Computed values

r²SCAN+rVV10 gives the reaction SiHCl2* → SiHCl* + Cl* (decomposition of an adsorbed fragment; the group's Cl moves to a surface Ge atom that is three or more bonds from its site, and its Si atom bonds to a surface Ge atom that is two bonds from its site) at the two atoms of one dimer (Ge-SiHCl2 and Ge-H) on (001)-(2×1) surface of Ge, clean away from the reaction site (A = 2.56 nm² per surface cell) (remark: a state with two lone dangling bonds may have a lower, spin-polarized form; the reference surface relaxed to a lower form) a ZPE correction to the reaction energy of -0.01 eV.